First-principles data

crystal & space group & system & theory & DOS within ~0.2 eV of E_F [states/eV per atom] \\
\hline
(11-20)-oriented CuZnSTe surface & No. 160 & 5.7 Å thick film & DFT (PBEsol) & 0.554 \\